Calculations on AgC12N2H8Cl [C2] with r2SCAN+rVV10 yield a number of electrons in occupied 4d states per Ag atom of 9.9, an Ag 4d-band center vs. VBM (occupied states) of -2.26 eV, a number of electrons in occupied 2p states per C atom of 2.6, a C 2p-band center vs. VBM (occupied states) of -5.84 eV, a number of electrons in occupied 2p states per N atom of 3.3 and a N 2p-band center vs. VBM (occupied states) of -4.90 eV. Calculations on CaMg4Cu2 [No. 136] with r2SCAN yield a number of electrons in occupied 3d states per Cu atom of 9.9 and a Cu 3d-band center vs. EF (occupied states) of -3.05 eV.